{"formula": "orthorhombic BaTiO3", "xc": "HSE06 hybrid DFT", "calculated smallest direct gap [eV]": 3.908, "measured": "BaTiO3 (P4mm): smallest direct gap 3.05 eV (298 K, optical absorption)"}
{"formula": "ordered Hf0.75Zr0.25O2", "sg": "P-4m2, tetragonal", "case": "biaxially strained by +2% in the (100) plane", "xc": "DFT (PBE)", "calculated smallest direct gap [eV]": 4.298}
{"formula": "α-CsCl", "xc": "GW (G0W0@PBE)", "calculated smallest direct gap [eV]": 7.486, "measured": "band gap 8.3 eV"}
{"formula": "SrPbSn2O6", "sg": "I-42m, tetragonal", "xc": "PBE0@PBE", "calculated smallest direct gap [eV]": 4.293}
{"formula": "AlBN2", "sg": "P3m1, trigonal", "case": "[0001] axis strained uniaxially by +1.2%", "xc": "PBE0@PBE", "calculated smallest direct gap [eV]": 7.032}
{"formula": "GaAl6P7", "sg": "Cm, monoclinic", "case": "biaxially strained by -3% in the (010) plane", "xc": "PBE0", "calculated smallest direct gap [eV]": 2.847}
{"formula": "GeBiSb3Te7", "sg": "P3m1", "case": "+3% biaxial strain in the (0001) plane, other dimensions held", "xc": "HSE06@PBE", "remark": "doubtful: the step to a band edge, which was taken from another method's bands, may not hold here", "calculated smallest direct gap [eV]": 0.372}
{"formula": "ordered Mg0.5Zn0.5Te", "sg": "P3m1, trigonal", "case": "biaxially strained by +1% in the (0001) plane", "xc": "HSE06 hybrid DFT", "calculated smallest direct gap [eV]": 2.031}